First-principles data

formula; case; method; remark; initial-state oxygen 1s core-electron binding energy minus its mean value in the film without defects [eV]; defect-induced initial-state shift in the O 1s binding energy of the same atom [eV]
a-InGaZnO4; "O atom (bonded to 1 In, 1 Ga and 2 Zn; 3.90 Å from the defect) at an O vacancy (charge 0; the missing O was bonded to 2 In, 1 Ga and 1 Zn; nearest metals In at 2.0 Å, In at 2.1 Å, Ga at 2.4 Å, Zn at 2.4 Å and In at 3.2 Å)"; DFT-r2SCAN; "not checked against measurements; a learned potential made the glass; with the core hole its sign may differ"; 0.12; 0.17